Calculated properties

the reaction H2O* + O* → 2 OH* on Co/Si-terminated CoSi2(110) by optB88-vdW//rev-vdW-DF2 (remark: not checked against measurements) -> reaction energy at infinite separation of the adsorbed species -0.17 eV
the reaction Ti(CH3CH(CH3)O)4(NH2)* + H* → Ti(CH3CH(CH3)O)3(NH2)* + CH3CH(CH3)OH* on N/Ti-terminated TiN(100) by RPBE//rev-vdW-DF2 (remark: this method puts whole depositions too far uphill) -> reaction energy at infinite separation of the adsorbed species 0.07 eV
the reaction SiI2OH* → SiIOH* + I* on Si-terminated tetragonal MoSi2(112) by rev-vdW-DF2 (remark: not checked against measurements) -> reaction energy at infinite separation of the adsorbed species -0.26 eV
the reaction CHNC(CH3)NC* + O* → CNC(CH3)NC* + OH* on Ru(10-15) by r²SCAN+rVV10//rev-vdW-DF2 (remark: not checked against measurements) -> reaction energy at infinite separation of the adsorbed species -0.07 eV
reaction C6H6* → CHCHCHCHCHCH* on W(110) by rev-vdW-DF2 (remark: not checked against measurements) -> reaction energy at infinite separation of the adsorbed species -0.45 eV
OH/H2O-terminated GaN(0001), with OH on 3/4 and H2O on 1/4 of the topmost Ga atoms, reaction SiMe3(NMe2) → SiC5H15N(H)* (in which the surface's O-H bond parts, with what it took from the surface in brackets; SiMe3(NMe2) = (dimethylamino)trimethylsilane), 1.05 nm² cell by r²SCAN+rVV10 (remark: not checked against measurements; the polar slab has an unscreened field; the slab has a lower form) -> energy of the adsorbed products relative to the separated reactants -0.90 eV
elementary step CHCHCCHCH* + O* → CHCHCCHC* + OH* on Ni(111) by RPBE//rev-vdW-DF2 (remark: not checked against measurements) -> reaction energy at infinite separation of the adsorbed species 0.35 eV
the reaction cyclo[C(CHC)CHCHCHCH]* → CHCHCHCHCCHC* on Ir(111) by optB88-vdW//rev-vdW-DF2 (remark: not checked against measurements) -> reaction energy at infinite separation of the adsorbed species 0.08 eV